DFT-LDA run on MoSeTe (P6_3mc) finished: electron effective mass = 0.49 electron masses
GGA-PBEsol run on Co2WTi (P4/mmm) finished: density of states within about 0.2 eV of the Fermi level = 1.002 states/eV per atom, mean Fermi velocity = 2.952 10⁵ m/s
PW91 run on Mn6InSb (P-6m2), spins ferromagnetic finished: magnetic moment = 1.32 μB per atom
r2SCAN meta-GGA run on MgFeCo2 (Fm-3m) finished: density of states within about 0.2 eV of the Fermi level = 0.896 states/eV per atom, mean Fermi velocity = 2.697 10⁵ m/s, spin polarisation near the Fermi level = -66.63 %, largest spin moment on one atom = 2.859 μB